Calculated properties

## Ge₂NOSr₆ (space group P2₁/c, No. 14)
r²SCAN+rVV10 results
states at the Fermi level per eV per atom of its element (Sr 4d): 0.35
states at the Fermi level per eV per atom of its element (Ge 4s): 0.005
states at the Fermi level per eV per atom of its element (Ge 4p): 1.75
states at the Fermi level per eV per atom of its element (O 2p): 0.022
states at the Fermi level per eV per atom of its element (N 2p): 0.099

## HgO₆PuSc (space group P3̄1c, No. 163)
r²SCAN results
quadrupole coupling size (O): 3.15 MHz
highest NQR line (O): 0.884 MHz

## CaNiP₂Pd (space group I4̄m2, No. 119)
r²SCAN results
absorption of a small sphere in water (400 to 700 nm): 17 μm²/μm³
absorption of a small sphere in water (700 to 1350 nm): 10 μm²/μm³

## YbO(OH) (space group P21/m)
r²SCAN results
net magnetic moment: 0.00 μB/atom

## Br₂Cu₂S (space group C2/m, No. 12)
r²SCAN results
reflectance (450 nm): 14 %
reflectance (550 nm): 9 %
reflectance (633 nm): 10 %
reflectance (650 nm): 10 %

## Ba3Pd2Sn2 (space group Pbcm)
r²SCAN results
volume: 31.1 Å³/atom

## Pd₆Pt₇Y₄ (space group Im3̄m, No. 229)
r²SCAN results
absorption of a small sphere in water (400 to 700 nm): 11 μm²/μm³
absorption of a small sphere in water (700 to 1350 nm): 3.2 μm²/μm³

## Ca₂F₆Ni (space group P4₂/mnm, No. 136)
r²SCAN+U results
mean spins with what they induce (Ni): 2 μB